[DFT-r2SCAN] ZrWMoN₂ (#9), neutral vacancy on the Zr sublattice, 30-atom cell: D(E) averaged from about 0.4 eV below to about 0.4 eV above EF = 0.392 states/eV per atom
[DFT-r2SCAN] La3Sb2S (P-3m1), neutral Sb interstitial, 24-atom cell (remark: doubtful: the average over energy may be far from the value at the Fermi level itself, and can even change the other way): D(E) averaged from about 0.4 eV below to about 0.4 eV above EF = 0.263 states/eV per atom
[optB88-vdW] Ti₂Pt₉In (#123), neutral vacancy on the Pt sublattice (site 4 of 4), 24-atom cell: D(E) averaged from about 0.4 eV below to about 0.4 eV above EF = 0.451 states/eV per atom
[DFT-PBEsol] Ti₂Pd₉Al (#123): D(E) averaged from about 0.4 eV below to about 0.4 eV above EF = 0.491 states/eV per atom
[DFT-PBEsol] Sc₅Ir₆Sn (#12), Ti on the Sc site (site 2 of 3), 1 in 10: D(E) averaged from about 0.4 eV below to about 0.4 eV above EF = 0.322 states/eV per atom
[DFT-HSE06] Hf₂S (dihafnium sulfide) (#164), Mo on the Hf site, 1 in 18: D(E) averaged from about 0.4 eV below to about 0.4 eV above EF = 0.341 states/eV per atom
[r2SCAN+SOC] Ta₅Ga₃ (#140): D(E) averaged from about 0.4 eV below to about 0.4 eV above EF = 0.555 states/eV per atom
[DFT-r2SCAN] Ca2MgAg3 (P-3m1), Hf substituting for Ca (site 2 of 3), 1 in 12: D(E) averaged from about 0.4 eV below to about 0.4 eV above EF = 0.528 states/eV per atom
[DFT-HSE06] La2Ag2Sn3 (P21/m), neutral Sn vacancy (6-fold site), 28-atom cell: D(E) averaged from about 0.4 eV below to about 0.4 eV above EF = 0.296 states/eV per atom
[r2SCAN+SOC] PtIn2 (Fm-3m), Cd substituting for In, 1 in 16: D(E) averaged from about 0.4 eV below to about 0.4 eV above EF = 0.398 states/eV per atom
[rev-vdW-DF2] Ga₂S₂Se (#12): D(E) averaged from about 0.4 eV below to about 0.4 eV above EF = 0.231 states/eV per atom
[r2SCAN-L] Hf4NbN4 (I4/m), neutral Hf vacancy, 36-atom cell: D(E) averaged from about 0.4 eV below to about 0.4 eV above EF = 0.374 states/eV per atom
[DFT-r2SCAN] Hf4PtPd (P4/mmm), Ti substituting for Hf (next to 9 Hf, 1 Pd and 4 Pt), 6.25% Ti: D(E) averaged from about 0.4 eV below to about 0.4 eV above EF = 0.579 states/eV per atom
[DFT-PBEsol] infinite-layer LaNiO₂, Sn on the Ni site, 1 in 8: D(E) averaged from about 0.4 eV below to about 0.4 eV above EF = 0.223 states/eV per atom, spin polarisation near the Fermi level = -16.27 %, total magnetization of the cell = 0.242 Bohr magnetons, highest spin moment of any atom = 0.738 Bohr magnetons
[DFT-r2SCAN] Co₅Ni₃Cu₂ (#6): D(E) averaged from about 0.4 eV below to about 0.4 eV above EF = 0.906 states/eV per atom, spin polarisation near the Fermi level = -70.29 %, highest spin moment of any atom = 1.996 Bohr magnetons
[DFT-PBEsol] TaCuAl6 (P4/mmm), neutral Al vacancy (next to 8 Al and 4 Cu), 32-atom cell: D(E) averaged from about 0.4 eV below to about 0.4 eV above EF = 0.482 states/eV per atom
[DFT-r2SCAN] Nb₂Ni (#12): D(E) averaged from about 0.4 eV below to about 0.4 eV above EF = 0.836 states/eV per atom
[AM05] PtAuAl₄ (#123): D(E) averaged from about 0.4 eV below to about 0.4 eV above EF = 0.359 states/eV per atom
[DFT (LDA)] ZrTi2Te6 (P-31m), In substituting for Ti, 1 in 6: D(E) averaged from about 0.4 eV below to about 0.4 eV above EF = 0.511 states/eV per atom
[optB88-vdW] La₂Pt₂SbP (#156), neutral vacancy on the Sb sublattice, 24-atom cell: D(E) averaged from about 0.4 eV below to about 0.4 eV above EF = 0.482 states/eV per atom
[TPSS] AlB2-type TiB2 (P6/mmm), Rh substituting for Ti, 1 in 8: D(E) averaged from about 0.4 eV below to about 0.4 eV above EF = 0.236 states/eV per atom
[DFT-HSE06] Rh₃In (#139), Ni on the Rh site (site 2 of 2), 3.7% Ni: D(E) averaged from about 0.4 eV below to about 0.4 eV above EF = 0.566 states/eV per atom
[rMS-RPBEl] WPO4F (C2/c): D(E) averaged from about 0.4 eV below to about 0.4 eV above EF = 0.679 states/eV per atom
[r2SCAN+rVV10] PdNi₃GeSi (#156), Au on the Pd site, 1 in 6: D(E) averaged from about 0.4 eV below to about 0.4 eV above EF = 0.473 states/eV per atom
[DFT-PBEsol] Hf₄IrZn₃ (#47), neutral interstitial N, 32-atom cell: D(E) averaged from about 0.4 eV below to about 0.4 eV above EF = 0.526 states/eV per atom
[DFT-PBEsol] TaNbW2 (F-43m): D(E) averaged from about 0.4 eV below to about 0.4 eV above EF = 0.679 states/eV per atom
[DFT-HSE06] Mg₂IrAl₃ (#166): D(E) averaged from about 0.4 eV below to about 0.4 eV above EF = 0.303 states/eV per atom
[DFT-PBEsol] LaRu (#194), neutral interstitial Xe, 32-atom cell (remark: doubtful): D(E) averaged from about 0.4 eV below to about 0.4 eV above EF = 0.673 states/eV per atom
[optB86b-vdW] Y₂InSn₂ (#127): D(E) averaged from about 0.4 eV below to about 0.4 eV above EF = 0.499 states/eV per atom
[DFT-PBEsol] Sr₂CaPt₆PdB₂ (#2), neutral Pt-on-B antisite, 36-atom cell: D(E) averaged from about 0.4 eV below to about 0.4 eV above EF = 0.378 states/eV per atom
[HSE03] HfCrP (P-62m): D(E) averaged from about 0.4 eV below to about 0.4 eV above EF = 0.503 states/eV per atom
[DFT (LDA)] D019 MoCo₃: D(E) averaged from about 0.4 eV below to about 0.4 eV above EF = 1.014 states/eV per atom, spin polarisation near the Fermi level = -1.67 %, highest spin moment of any atom = 0.197 Bohr magnetons